Simulation summary

Formula  Symmetry  Case  Functional  Remark  Formation energy [eV]
Ga6Al2As7Sb  Pmm2  neutral Al vacancy, 32-atom cell, from the pure elements  HSE06  doubtful: it includes the strain energy of another functional's geometry  4.65